DFT results

| formula | system | functional | remark | result |
|---|---|---|---|---|
| α-cristobalite SiO2 (101) with silanol number α_OH = 4.9 nm⁻² (single silanols) | O atom (in C2H8GaHfO3; bonded to Ga and Hf; accepting an H bond from O) of the adsorbed product of the step Hf-O-H* + GaMe3 → Hf-O-GaMe2* + CH4 (earlier: HfCl4 binds at O-H and loses Cl as HCl, then H2O replaces the grafted group's Cl with OH, releasing HCl (three times)), adsorbate coverage of 0.61 per nm² | r²SCAN on r²SCAN+rVV10 geometries | the product may have lower forms | atoms-in-molecules (AIM) charge on O in the ground state -1.28 e; final-state partial charge on O from Bader analysis, including the charge of the core hole -0.76 e; screening electrons gained by the adsorbate with the core hole (Bader count, which overstates charge transfer) 0.18 |
| sapphire (Al2O3) | aluminum-site arsenic, charge +2, atom: O with 1 As at 1.80 Å and 3 Al at 1.93 to 2.12 Å, 1.8 Å from the defect | r²SCAN | - | QTAIM atomic charge of O in the ground state -1.43 e; shift in the QTAIM atomic charge of O from its value in the defect-free crystal 0.24 e |
| chlorinated monoclinic HfO2(-111), with 2.3 terminal Cl and 6.9 bridging Cl per nm² | surface O atom (bonded to 4 Hf; 3.1 Å below the surface's top heavy atom; one of 3 alike) | r²SCAN on r²SCAN+rVV10 geometries | - | atoms-in-molecules (AIM) charge on O in the ground state -1.33 e; final-state partial charge on O from Bader analysis, including the charge of the core hole -0.82 e |